DD-PBE0 on HSE06 geometries predicts that a substitutional calcium impurity at the gallium site adjacent to a substitutional lithium impurity at the gallium site in beta-gallium oxide (C2/m) (charge -2, spin 1/2, on the Ga site with 4 O at a mean 1.84 Å and the Ga site with 6 O at a mean 2.00 Å, about C1 symmetry, nucleus: Ga with 4 O at 1.78 to 1.89 Å, 3.01 Å from the atom with the most spin) (remark: the sign means little, as η is near 1) has an e²qQ/h for ⁶⁹Ga of 25.6 MHz.
HSE predicts that a substitutional manganese impurity at the gallium site adjacent to the fluorine interstitial in wurtzite gallium nitride (charge +2, spin 1/2, about Cs symmetry, nucleus: Ga with 4 N at 1.92 to 2.01 Å, 3.04 Å from the atom with the most spin, mean of 2 alike) (remark: may be spin-contaminated) has an e²qQ/h for ⁶⁹Ga of 25.0 MHz, an EFG asymmetry parameter η of 0.21, a Voronoi atomic spin population ρ of 0.005 electrons, a s contribution to the site's PAW-sphere spin magnetisation of 0.002 electrons and a p-orbital spin population in the atom's PAW sphere of 0.004 electrons.